PW91 gives the (10-10) surface of TiMoC2 (space group R-3m) (3.5 Å film) a workfunction of 3.9 eV. HSE06 gives In4Al2P3Sb3 (space group P3m1) a calculated highest occupied to lowest unoccupied eigenvalue gap of 0.174 eV. PBE gives the (100) surface of Fe2CoNi (space group I-4m2) (d_slab = 5.3 Å) a surface energy per unit area of 2.4 J/m^2. r2SCAN+D4 gives an isolated sheet of In2SeS (space group R3m) (2-layer stack) a calculated direct band gap of 1.642 eV. PBEsol+D3 gives silver incorporated on the cadmium sublattice in zinc blende CdO (1 of 16 replaced) (remark: doubtful: it includes the strain energy of another functional's geometry) a ΔE_sub of 2.7 eV. r2SCAN gives KHg2 (space group Imma) a N(E) within ~0.2 eV of E_F of 0.505 states/eV per atom. LDA predicts that an isolated sheet of CuSnO2 (space group P4mm) (3-layer stack) (remark: doubtful) has an energy of cleavage of 0.5 J/m^2. LDA predicts that bismuth incorporated on the germanium sublattice in GeSi11 (space group P3m1) (1 of 4 replaced) has a calculated highest occupied to lowest unoccupied eigenvalue gap of 0.000 eV. r2SCAN gives the (110) surface of Hf2VRh (space group P4/mmm) (4.5 Å film) a workfunction of 3.9 eV. LDA predicts that TiW2 (space group P-3m1) (remark: doubtful: it includes the strain energy of another functional's geometry) has an E_f of -0.1 eV per atom. optB88-vdW gives Ge2SiC (space group Cm) a N(E) within ~0.4 eV of E_F of 0.065 states/eV per atom. WC predicts that the (110) surface of TiTaSi4 (space group C2/m) (d_slab = 6.9 Å) (remark: doubtful: it includes the strain energy of another functional's geometry) has a surface energy per unit area of 2.1 J/m^2. Stillinger-Weber (force field) gives HgZnSeTe (space group P3m1) an incompressibility of 53 GPa. PET-OMat-S (machine-learned potential) gives Cd4TeS3 (space group P-43m) a Debye characteristic temperature from elastic data of 194.2 K. PBEsol predicts that a neutral vacancy on the carbon sublattice (next to 6 Ti) in WTi3C4 (space group R-3m) (32-atom simulation cell) has a N(E) within ~0.4 eV of E_F of 0.322 states/eV per atom. LDA predicts that Sr2TiMnO6 (space group P4/mmm) (remark: not the ground state) has a cell parameter a of 3.815 Å, a lattice parameter c of 7.568 Å, a density ρ of 5.640 g/cc, a ⟨d_NN⟩ of 2.038 Å and an average distance d_avg from Ti to the 6 nearest atoms of 1.918 Å. SevenNet-l3i5+D3(BJ) (machine-learned potential) gives GaAlN2 (space group Cm) a V/N of 11 Å³ per atom. PBEsol predicts that the (010) surface of HfTaSi (space group Ima2) (d_slab = 9.5 Å) has a surface energy per unit area of 3.2 J/m^2. SevenNet-0 (machine-learned potential) predicts that the (11-20) surface of In2AlP2As (space group P3m1) (d_slab = 10.4 Å) has a surface energy per unit area of 0.5 J/m^2. MACE-MPA-0 (machine-learned potential) gives the (010) surface of SnGeSeTe (space group R3m) (d_slab = 6.3 Å) a surface energy per unit area of 0.3 J/m^2. PBEsol predicts that the (100) surface of TiCoSi (space group Pnma) (9.1 Å film) has a workfunction of 4.9 eV. PBE gives an isolated sheet of HfZrPtS6 an ionization potential (IP) of 6.3 eV. LDA gives an isolated sheet of YMoSe3 (space group P3m1) (2-layer stack) a N(E) within ~0.2 eV of E_F of 0.863 states/eV per atom, a spin polarization near the Fermi level of 0.06 % and a largest local spin magnetic moment μ_spin of 0.252 Bohr magnetons. EAM (force field) gives Fe2PtNi (space group Pmmm) a V/N of 12 Å³ per atom. PBEsol predicts that the (11-20) surface of CoNiSi4 (space group R-3m) (d_slab = 5.7 Å) has a N(E) within ~0.2 eV of E_F of 0.576 states/eV per atom. RPBE gives V2CoNiSi2 (space group P-4m2) (remark: doubtful) a N(E) within ~0.4 eV of E_F of 0.717 states/eV per atom and a spin polarization near the Fermi level of 44.40 %. PBEsol gives Ta2NbAlCN3 (space group Pmm2) a N(E) within ~0.4 eV of E_F of 0.290 states/eV per atom. PBE gives the (100) surface of IrPt (space group C2/m) (d_slab = 9.0 Å) a N(E) within ~0.2 eV of E_F of 1.490 states/eV per atom. PBEsol predicts that the (11-20) surface of In5As2Sb3 (space group R3m) (4.5 Å film) has an ionization potential (IP) of 4.9 eV. PBEsol gives the (010) surface of TaNbO5 (space group P2_1/m) (d_slab = 9.6 Å) a surface energy per unit area of 0.8 J/m^2. PBE predicts that a neutral Y vacancy (site 1 of 2) in Y2Sc3InN6 (space group Pm) (36-atom cell) has an average outward displacement of the defect's nearest neighbors of 0.168 Å and a maximum atomic displacement in the host lattice of 0.363 Å. PBE predicts that the (010) surface of InGa2Al2As5 (space group Cm) (d_slab = 4.1 Å) has an electron affinity χ of 3.6 eV.